First-principles data

We ran LAK on r2SCAN geometries on an In atom (bonded to 5 O; 3.93 Å from the defect) at an O vacancy (charge +2; the missing O was bonded to 3 In; nearest metals In at 2.2 Å, In at 2.2 Å, In at 2.7 Å, In at 3.4 Å and In at 3.6 Å) in amorphous In-Ga-Zn oxide (In:Ga:Zn = 3:1:1) (remark: such values missed their lab check, which had only other elements; a learned potential made the glass; includes a lasting rearrangement of the glass) and found that its ¹¹⁵In quadrupole coupling C_Q (eQV_zz/h) is 279 MHz.

When an In atom (bonded to 5 O and 1 H; to 6 O without the defect; 1.83 Å from the defect) at interstitial H (charge -1; as H on metal; nearest metals Zn at 1.6 Å, In at 1.8 Å, Zn at 3.0 Å, Ga at 3.2 Å and In at 3.3 Å) in amorphous InGaZnO₄ generated with a cooling rate of 270 K/ps is calculated with LAK on r2SCAN geometries (remark: such values missed their lab check, which had only other elements; a learned potential made the glass; usually not the lowest form at this charge; includes a lasting rearrangement of the glass), the ¹¹⁵In quadrupole coupling C_Q (eQV_zz/h) is 166 MHz.

When an In atom (bonded to 5 O; 3.69 Å from the defect) at interstitial H (charge -1; as H on metal; nearest metals In at 1.8 Å, In at 2.0 Å, In at 2.2 Å, In at 3.0 Å and In at 3.4 Å) in non-crystalline In₂O₃ is calculated with LAK on r2SCAN geometries (remark: such values missed their lab check, which had only other elements; a learned potential made the glass; usually not the lowest form at this charge; includes a lasting rearrangement of the glass), the ¹¹⁵In quadrupole coupling C_Q (eQV_zz/h) is -129 MHz.

When an In atom (bonded to 6 O; 3.60 Å from the defect) at an O vacancy holding one H (charge -1; as H on metal; the missing O was bonded to 4 In; nearest metals Ga at 1.6 Å, In at 2.2 Å, In at 2.3 Å, In at 2.6 Å and In at 3.7 Å) in amorphous indium-gallium oxide (3:1 In:Ga) is calculated with DFT (r2SCAN) (remark: such values missed their lab check, which had only other elements; a learned potential made the glass; it may ionize in a larger cell; metals trap two of the electrons, and in HSE06 such forms are almost never as stable as charge +1), the ¹¹⁵In quadrupole coupling C_Q (eQV_zz/h) is 206 MHz and the EFG asymmetry parameter η is 0.47.

We ran HSE06 on r2SCAN geometries on an In atom (bonded to 5 O and 1 H; to 5 O without the defect; 2.37 Å from the defect) at interstitial H (charge -1; as H on metal; nearest metals Zn at 1.7 Å, In at 2.3 Å, In at 2.4 Å, In at 2.5 Å and In at 3.0 Å) in amorphous oxide with a metal composition of In:Ga:Zn = 4:1:1 (remark: such values missed their lab check, which had only other elements; a learned potential made the glass; usually not the lowest form at this charge; includes a lasting rearrangement of the glass) and found that its ¹¹⁵In quadrupole coupling C_Q (eQV_zz/h) is -179 MHz.

We ran HSE06 on r2SCAN geometries on an In atom (bonded to 6 O; 3.66 Å from the defect) at interstitial H (charge -1; as H on metal; nearest metals Zn at 1.7 Å, Zn at 1.7 Å, Zn at 2.9 Å, In at 2.9 Å and Zn at 3.1 Å) in amorphous indium-zinc oxide (1:3 In:Zn) (remark: such values missed their lab check, which had only other elements; a learned potential made the glass; usually not the lowest form at this charge) and found that its ¹¹⁵In quadrupole coupling C_Q (eQV_zz/h) is 113 MHz.

We ran DFT (r2SCAN) on an In atom (bonded to 5 O and 1 H; to 5 O without the defect; 2.01 Å from the defect) at interstitial H (charge -1; as H on metal; nearest metals In at 2.0 Å, In at 2.0 Å, In at 2.5 Å, In at 3.0 Å and Zn at 3.1 Å) in amorphous oxide with a metal composition of In:Ga:Zn = 10:1:1 (remark: such values missed their lab check, which had only other elements; a learned potential made the glass; usually not the lowest form at this charge) and found that its ¹¹⁵In quadrupole coupling C_Q (eQV_zz/h) is 106 MHz and its EFG asymmetry parameter η is 0.71.

We ran HSE06 on r2SCAN geometries on an In atom (bonded to 5 O; 3.40 Å from the defect) at interstitial H (charge -1; as H on metal; nearest metals In at 1.9 Å, In at 2.3 Å, Zn at 2.6 Å, Zn at 2.9 Å and In at 3.2 Å) in amorphous indium-zinc oxide (5:1 In:Zn) (remark: such values missed their lab check, which had only other elements; a learned potential made the glass; usually not the lowest form at this charge) and found that its ¹¹⁵In quadrupole coupling C_Q (eQV_zz/h) is -213 MHz.

When an In atom (bonded to 4 O at 2.05 to 2.11 Å) in amorphous oxide with a metal composition of In:Ga:Zn = 1:1:2 (defect-free, quenched sample 3) is calculated with HSE06 on r2SCAN geometries (remark: such values missed their lab check, which had only other elements; a learned potential made the glass), the ¹¹⁵In quadrupole coupling C_Q (eQV_zz/h) is -161 MHz.

When an In atom (bonded to 6 O; 3.95 Å from the defect) at an O vacancy holding one H (charge +1; as H on metal; the missing O was bonded to 1 In, 1 Ga and 1 Zn; nearest metals Zn at 1.7 Å, In at 2.1 Å, Ga at 2.5 Å, Ga at 3.0 Å and Zn at 3.6 Å) in amorphous oxide with a metal composition of In:Ga:Zn = 2:1:1 is calculated with HSE06 on r2SCAN geometries (remark: such values missed their lab check, which had only other elements; a learned potential made the glass; includes a lasting rearrangement of the glass), the ¹¹⁵In quadrupole coupling C_Q (eQV_zz/h) is -159 MHz.

When an In atom (bonded to 6 O; 3.46 Å from the defect) at an O vacancy holding one H (charge -1; as H on metal; the missing O was bonded to 3 In; nearest metals In at 1.6 Å, In at 2.1 Å, Ga at 3.1 Å, In at 3.5 Å and In at 3.6 Å) in amorphous In-Ga oxide (In:Ga = 1:1) is calculated with HSE06 on r2SCAN geometries (remark: such values missed their lab check, which had only other elements; a learned potential made the glass; it may ionize in a larger cell; metals trap two of the electrons, and in HSE06 such forms are almost never as stable as charge +1), the ¹¹⁵In quadrupole coupling C_Q (eQV_zz/h) is -371 MHz.

When an In atom (bonded to 6 O; to 5 O without the defect; 3.88 Å from the defect) at interstitial H (charge -1; as H on metal; nearest metals In at 1.8 Å, In at 2.0 Å, In at 2.8 Å, In at 3.0 Å and In at 3.4 Å) in amorphous In-Ga-Zn oxide (In:Ga:Zn = 3:1:2) is calculated with DFT (r2SCAN) (remark: such values missed their lab check, which had only other elements; a learned potential made the glass; usually not the lowest form at this charge; includes a lasting rearrangement of the glass), the ¹¹⁵In quadrupole coupling C_Q (eQV_zz/h) is 403 MHz and the EFG asymmetry parameter η is 0.25.

We ran HSE06 on r2SCAN geometries on an In atom (bonded to 6 O; 3.65 Å from the defect) at interstitial H (charge +1; as a hydroxyl; nearest metals Zn at 2.4 Å, In at 2.7 Å, Ga at 2.8 Å, In at 2.8 Å and Zn at 3.0 Å) in amorphous oxide with a metal composition of In:Ga:Zn = 5:1:3 (remark: such values missed their lab check, which had only other elements; a learned potential made the glass) and found that its ¹¹⁵In quadrupole coupling C_Q (eQV_zz/h) is -174 MHz.

We ran DFT (r2SCAN) on an In atom (bonded to 6 O; 3.39 Å from the defect) at an O vacancy holding two H (charge 0; as two H on metals; the missing O was bonded to 4 In; nearest metals In at 2.1 Å, In at 2.1 Å, In at 2.3 Å, In at 2.5 Å and In at 3.5 Å) in amorphous indium-zinc oxide (1:1 In:Zn) (remark: such values missed their lab check, which had only other elements; a learned potential made the glass; includes a lasting rearrangement of the glass) and found that its ¹¹⁵In quadrupole coupling C_Q (eQV_zz/h) is -260 MHz and its EFG asymmetry parameter η is 0.47.

When an In atom (bonded to 4 O at 1.99 to 2.12 Å) in amorphous oxide with a metal composition of In:Ga:Zn = 4:2:3 (defect-free, quenched sample 3) is calculated with LAK on r2SCAN geometries (remark: such values missed their lab check, which had only other elements; a learned potential made the glass), the ¹¹⁵In quadrupole coupling C_Q (eQV_zz/h) is -278 MHz.

When an In atom (bonded to 5 O at 2.07 to 2.29 Å) in amorphous oxide with a metal composition of In:Ga:Zn = 2:2:1 (defect-free, quenched sample 2) is calculated with LAK on r2SCAN geometries (remark: such values missed their lab check, which had only other elements; a learned potential made the glass), the ¹¹⁵In quadrupole coupling C_Q (eQV_zz/h) is -216 MHz.

We ran LAK on r2SCAN geometries on an In atom (bonded to 5 O at 2.02 to 2.56 Å) in amorphous In-Ga-Zn oxide (In:Ga:Zn = 1:4:1) (defect-free, quenched sample 1) (remark: such values missed their lab check, which had only other elements; a learned potential made the glass) and found that its ¹¹⁵In quadrupole coupling C_Q (eQV_zz/h) is 287 MHz.

We ran LAK on r2SCAN geometries on an In atom (bonded to 6 O; 2.95 Å from the defect) at interstitial H (charge -1; as a hydroxyl; nearest metals Ga at 2.5 Å, Ga at 2.7 Å, In at 2.8 Å, In at 3.0 Å and Ga at 3.2 Å) in amorphous oxide with a metal composition of In:Ga:Zn = 2:3:1 (remark: such values missed their lab check, which had only other elements; a learned potential made the glass; it may ionize in a larger cell; metals trap two of the electrons, and in HSE06 such forms are almost never as stable as charge +1; the sign means little, as η is near 1) and found that its ¹¹⁵In quadrupole coupling C_Q (eQV_zz/h) is -214 MHz.

We ran HSE06 on r2SCAN geometries on an In atom (neighbours O at 2.12, 2.15, 2.21 and 2.28 Å; H at 1.73 Å; nearest metal In at 3.28 Å; 1.73 Å from the defect) at interstitial H (charge -1; as H on metal; nearest metals In at 1.7 Å, Zn at 2.8 Å, In at 3.1 Å, Ga at 3.2 Å and Ga at 3.2 Å) in amorphous In-Ga-Zn oxide (In:Ga:Zn = 3:2:1) (remark: such values missed their lab check, which had only other elements; a learned potential made the glass; usually not the lowest form at this charge; the sign means little, as η is near 1) and found that its ¹¹⁵In quadrupole coupling C_Q (eQV_zz/h) is 496 MHz and its EFG asymmetry parameter η is 0.94.

We ran LAK on r2SCAN geometries on an In atom (bonded to 6 O; 3.33 Å from the defect) at an O vacancy holding one H (charge -1; as H on metal; the missing O was bonded to 1 In, 1 Ga and 1 Zn; nearest metals Ga at 2.0 Å, In at 2.1 Å, Zn at 2.4 Å, In at 3.2 Å and Zn at 3.5 Å) in amorphous oxide with a metal composition of In:Ga:Zn = 1:1:4 (remark: such values missed their lab check, which had only other elements; a learned potential made the glass; it may ionize in a larger cell; metals trap two of the electrons, and in HSE06 such forms are almost never as stable as charge +1) and found that its ¹¹⁵In quadrupole coupling C_Q (eQV_zz/h) is -237 MHz.